Computed values

formula	symmetry	method	remark	result
Au₂ZrCl₆	P-3m1, trigonal	SevenNet-l3i5 (machine-learned potential)	doubtful: it relaxed to a cell whose proportions differ from the given one's by over 8%	stiffness matrix element C11 -60.62 GPa; stiffness matrix element C12 112.5 GPa; stiffness matrix element C13 0.75 GPa; stiffness matrix element C33 2.68 GPa; stiffness matrix element C44 0.19 GPa; highest Gamma-point phonon wavenumber of the calculated cell 325.5 cm⁻¹
Co₅Ni	P4/mmm, tetragonal	r²SCAN	-	min. optical phonon freq. at Γ (imag. as negative) 119.2 cm⁻¹